First-principles data

When Hf5CN4 in R-3m (-0.8% biaxial strain in the (0001) plane) is calculated with GGA-PBEsol, the density of states within about 0.2 eV of the Fermi level is 0.274 states/eV per atom, the energy relative to the unstrained cell is 2.370 meV/atom and the mean in-plane stress, positive in tension is -4.151 GPa.